Computed values

compound; case; method; remark; result
2L α-In₂Se₃ (AbBcA/BaCcB, tetrahedral sides outward); at +2% biaxial strain, sites lettered from the bottom, anions in capitals; DFT-LDA; not checked against measurements; "energy of the valence band top measured from the vacuum level above -5.094 eV; conduction band edge with respect to the vacuum level above the slab -4.842 eV"
stack of α-In2Se3-type In2S3 (fourfold side up), α-In2Se3-type In2S3 (fourfold side down) and α-In2Se3-type In2S3 (fourfold side up) (bottom to top) in AcBbA BcCaB CbAaC stacking; sites lettered from the bottom, anions in capitals; optB86b-vdW; not checked against measurements; "energy of the valence band top measured from the vacuum level above -5.607 eV; conduction band edge with respect to the vacuum level above the slab -4.788 eV"
bilayer of α-In2Se3-type Ga2Se3 (fourfold side down) on α-In2Se3-type Ga2Se3 (fourfold side up) in AcBbA BaAcB stacking; sites lettered from the bottom, anions in capitals; HSE06 on r2SCAN+rVV10 geometries; not checked against measurements; "VBM energy at 0.32 of the Γ→M path referenced to the vacuum level above -6.628 eV; share of the VBM partial charge density in layer 1 from the bottom 50 %; share of the VBM partial charge density in layer 2 from the bottom 50 %; vacuum-aligned CBM at the Gamma point (top-side vacuum reference) -4.961 eV; CBM weight on layer 1 from the bottom 50 %; CBM weight on layer 2 from the bottom 50 %"
an 8-layer stack of WSe2 in AbA BcB CaC AbA BcB CaC AbA BcB stacking; sites lettered from the bottom, anions in capitals; HSE06 on r2SCAN+rVV10 geometries; not checked against measurements; "Ev(Γ) vs. top-surface vacuum level -5.314 eV; share of the VBM partial charge density in layer 1 from the bottom 0.00 %; share of the VBM partial charge density in layer 2 from the bottom 0.00 %; share of the VBM partial charge density in layer 3 from the bottom 0.00 %; share of the VBM partial charge density in layer 4 from the bottom 2 %; share of the VBM partial charge density in layer 5 from the bottom 11 %"
untwisted double-layer MoSe₂ with staggered AbA BcB stacking order; at +2% biaxial strain, sites lettered from the bottom, anions in capitals; optB86b-vdW; not checked against measurements; "energy of the valence band top measured from the vacuum level above -5.223 eV; conduction band edge with respect to the vacuum level above the slab -4.298 eV"
5-layer stack of BN in Ab Bc Cb Ba Ab stacking; sites lettered from the bottom, anions in capitals; r2SCAN+rVV10; not checked against measurements; "valence band maximum at the K point with respect to the top-surface vacuum level -5.848 eV; share of the VBM partial charge density in layer 1 from the bottom 100 %; share of the VBM partial charge density in layer 2 from the bottom 0.00 %; share of the VBM partial charge density in layer 3 from the bottom 0.00 %; share of the VBM partial charge density in layer 4 from the bottom 0.00 %; share of the VBM partial charge density in layer 5 from the bottom 0.00 %"
a 3-layer stack of MoS2 in AbA CaC AbA stacking; sites lettered from the bottom, anions in capitals; rev-vdW-DF2 with spin-orbit coupling; not checked against measurements; "Ev(Γ) vs. top-surface vacuum level -5.622 eV; share of the VBM partial charge density in layer 1 from the bottom 22 %; share of the VBM partial charge density in layer 2 from the bottom 56 %; share of the VBM partial charge density in layer 3 from the bottom 22 %; E_CBM(0.53 Γ→K) − E_vac (top side) -4.578 eV; CBM weight on layer 1 from the bottom 22 %"
a stack of MoS2, WS2 and MoS2 (bottom to top) in AbA BcB CbC stacking; sites lettered from the bottom, anions in capitals, strained to a common lattice; rev-vdW-DF2; not checked against measurements; "energy of the valence band top measured from the vacuum level above -5.525 eV; conduction band edge with respect to the vacuum level above the slab -4.480 eV"
a parallel bilayer of WS2 in AbA BcB stacking; under a vertical pressure of 4 GPa, sites lettered from the bottom, anions in capitals; optB86b-vdW; not checked against measurements; "energy of the valence band top measured from the vacuum level above -5.320 eV; conduction band edge with respect to the vacuum level above the slab -4.149 eV"
4-layer stack of H-MoTe2 in AbA CaC AbA BcB stacking; sites lettered from the bottom, anions in capitals; r2SCAN+rVV10; not checked against measurements; "Ev(Γ) vs. top-surface vacuum level -5.060 eV; share of the VBM partial charge density in layer 1 from the bottom 4 %; share of the VBM partial charge density in layer 2 from the bottom 24 %; share of the VBM partial charge density in layer 3 from the bottom 50 %; share of the VBM partial charge density in layer 4 from the bottom 22 %; E_CBM(0.60 Γ→K) − E_vac (top side) -4.037 eV"
a 3-layer stack of MoSi2N4 in AbBcBbA CaAbAaC AcCbCcA stacking; sites lettered from the bottom, anions in capitals; rev-vdW-DF2; not checked against measurements; "energy of the valence band top measured from the vacuum level above -5.516 eV; conduction band edge with respect to the vacuum level above the slab -3.967 eV"
parallel bilayer of GaSe-type AlS on H-MoTe2 in AbA BccB stacking; sites lettered from the bottom, anions in capitals, strained to a common lattice; rev-vdW-DF2; not checked against measurements; "energy of the valence band top measured from the vacuum level above -5.062 eV; conduction band edge with respect to the vacuum level above the slab -4.341 eV"
3-layer stack of InSe in AbbA BaaB AbbA stacking; sites lettered from the bottom, anions in capitals; rev-vdW-DF2; not checked against measurements; "energy of the valence band top measured from the vacuum level above -5.733 eV; conduction band edge with respect to the vacuum level above the slab -4.979 eV"
parallel bilayer of SnS2 on H-MoTe2 in AbA CaB stacking; sites lettered from the bottom, anions in capitals, strained to a common lattice; r2SCAN+rVV10; "not checked against measurements; rough, as the gap is nearly or fully closed"; "valence band maximum at the K point with respect to the top-surface vacuum level -5.151 eV; share of the VBM partial charge density in layer 1 from the bottom 100 %; share of the VBM partial charge density in layer 2 from the bottom 0.00 %; CBM energy at the M point referenced to the top-surface vacuum level -5.105 eV; CBM weight on layer 1 from the bottom 2 %; CBM weight on layer 2 from the bottom 98 %"
untwisted (0°) bilayer of SnSe₂ atop HfSe₂ with the bottom-to-top stacking sequence AbC BcA; sites lettered from the bottom, anions in capitals, strained to a common lattice; rev-vdW-DF2; not checked against measurements; "energy of the valence band top measured from the vacuum level above -5.890 eV; conduction band edge with respect to the vacuum level above the slab -5.471 eV"